First-principles data

hexagonal Np2Br3Cl3 [No. 174] by r2SCAN+rVV10 => volume 27.3 Å³ per atom
Ca2Pd6Si3 [P-62m] by r2SCAN => volume 17.6 Å³ per atom